Computed values

Calculations on As1 Au1 Mg2 in #225 with vdW-DF yield an energy of formation of -0.5 eV per atom.